Simulation summary

Within r2SCAN+U, SnNi$_{3}$Zn$_{4}$Mg$_{24}$O$_{32}$ (#139) is found to have a ΔH$_{f}$ of -2.6 eV/atom.
Sr2Au3Bi (Imm2) was studied in r²SCAN, where its ΔH$_{f}$ equals -0.8 eV/atom.